Calculated properties

Task: estimate the HISS result for the H-decorated Al_In defect in the near-interface region of a-Al2O3 on bixbyite In2O3(001) (in bixbyite In2O3, 6.6 Å from interface 1) (remark: one site in one model; a metastable level in HSE06; its depth differs with its charge; the same calculation in HSE06 missed its lab check).
Answer: transition level above valence band of bixbyite In2O3 (+3/+2) 1.97 eV and transition level above valence band of bixbyite In2O3 (+2/+1) 0.54 eV